First-principles data

We ran LAK on r2SCAN geometries on an O atom (bonded to 1 In, 1 Ga and 1 Zn; 3.36 Å from the defect) at interstitial H (charge +1; as a hydroxyl; nearest metals Zn at 2.4 Å, In at 2.5 Å, Zn at 2.8 Å, Zn at 2.9 Å and Ga at 3.2 Å) in low-density amorphous InGaZnO₄ (4.75 g/cm³) (remark: such values missed their lab check; a learned potential made the glass; includes a lasting rearrangement of the glass) and found that its ¹⁷O quadrupole coupling constant (C_Q) is 4.49 MHz.